Computed values

According to r²SCAN, rhombohedral La₂Am in R3̄m, rhombohedral has an ε_2 at 3 eV excluding the intraband (Drude) term of 10 and an ε_2 at 5 eV excluding the intraband (Drude) term of 3.2.
According to r²SCAN, Hf3Zr7Ga3Sb3 in P-62m has a Hf 5d orbital occupancy per atom of 3.1, a centre of gravity of the occupied Hf 5d states with respect to the Fermi energy of -1.97 eV, a Zr 4d orbital occupancy per atom of 3.1, a centre of gravity of the occupied Zr 4d states with respect to the Fermi energy of -1.82 eV, a Ga 4s orbital occupancy per atom of 1.2 and a centre of gravity of the occupied Ga 4s states with respect to the Fermi energy of -6.58 eV.
According to r2SCAN+SOC, C12H23BrO3 in P-1 has a spin splitting of the valence band of 0.00 meV, a coefficient α of the SOC-induced valence-band spin splitting of 0.00 eV Å, a conduction-band spin splitting of 0.00 meV and a CB spin-splitting coefficient α of 0.00 eV Å.
At the r²SCAN level, tetragonal Ba₂YPd₄Sn₃ in P4̄m2, tetragonal shows an ε_2 at 0.5 eV excluding the intraband (Drude) term of 56, an ε_2 at 0.75 eV excluding the intraband (Drude) term of 35, an ε_2 at 1 eV excluding the intraband (Drude) term of 25, an ε_2 at 1.25 eV excluding the intraband (Drude) term of 24, an ε_2 at 1.5 eV excluding the intraband (Drude) term of 22 and an ε_2 at 2 eV excluding the intraband (Drude) term of 9.5.
According to r²SCAN, tetragonal Y₂Ga₂Al in P4/mbm, tetragonal has a reflectivity for light of wavelength 450 nm of 53 %, a reflectivity for light of wavelength 550 nm of 48 %, a reflectivity for light of wavelength 633 nm of 50 % and a reflectivity for light of wavelength 650 nm of 51 %.
At the r2SCAN+rVV10 level, monoclinic Cs₆HCl₂F₃ in C2/m, monoclinic shows a mean Cs Bader volume of 37.9 Å3, a mean H Bader volume of 22.7 Å3, a mean Cl Bader volume of 36.6 Å3 and a mean F Bader volume of 18.6 Å3.
According to r²SCAN, AgAuSe in C2/m has a resistivity–mean free path product along the worst axis of 208 ×10⁻¹⁶ Ω m².
At the r²SCAN level, hexagonal BaLa₅Sn₃ in P6₃/mcm, hexagonal shows a mean Ba Bader volume of 29.4 Å3, a mean La Bader volume of 28.2 Å3 and a mean Sn Bader volume of 43.7 Å3.
According to r²SCAN, hexagonal ZrPdIn in P6̄2m, hexagonal has a nearest-neighbour Pd–In distance of 2.70 Å and a nearest-neighbour Zr–Pd distance of 2.91 Å.
According to r²SCAN, PdPtCuIn in Pmmm has a 11 component of the elastic stiffness tensor in Voigt notation of 229 GPa, a 12 component of the elastic stiffness tensor in Voigt notation of 142 GPa, a 13 component of the elastic stiffness tensor in Voigt notation of 146 GPa, a 22 component of the elastic stiffness tensor in Voigt notation of 229 GPa, a 23 component of the elastic stiffness tensor in Voigt notation of 133 GPa and a 33 component of the elastic stiffness tensor in Voigt notation of 242 GPa.
According to r²SCAN, orthorhombic YTi₂O₅ in Pmmn, orthorhombic has a Θ_CW of 156 K.
At the r²SCAN level, orthorhombic Sm₃GaO₆ in Cmc2₁, orthorhombic shows an O 2p orbital occupancy per atom of 4.9 and a mean energy of the filled oxygen 2p states measured from the valence band edge of -1.61 eV.